DFT results

Calculations on a 4-atom Au cluster on bare RuO2(110) (lowest form found, unreacted with the surface) with RPBE (remark: the same calculation in r2SCAN+rVV10 missed its lab check; the slab's magnetism may be an artefact) yield a binding energy per atom against isolated adatoms (positive if bound) of 0.66 eV, an energy to detach one atom as an isolated adatom of 0.34 eV, an energy per atom relative to the bulk metal of 0.65 eV, a binding energy per atom against free atoms (positive if bound) of 1.81 eV and an energy to split into adsorbed clusters of 2 and 2 atoms of 0.29 eV.
Calculations on Bi2 cluster on freestanding monolayer MoS2 with one in 16 top S atoms missing (lowest-energy isomer identified, without surface reaction) with rev-vdW-DF2 (remark: the same calculation in r2SCAN+rVV10 missed its lab check; each separated part has a vacancy of its own; the flat form isn't level) yield a binding energy per atom against isolated adatoms (positive if bound) of -0.90 eV and an energy to detach one atom as an isolated adatom of -1.80 eV.